{"formula": "Li₂TaVO₆", "sg": "R3, no. 146", "case": "uniaxial strain ε = +2% along [0001]", "xc": "optB88-vdW", "volume per atom [Å3/atom]": 10.3}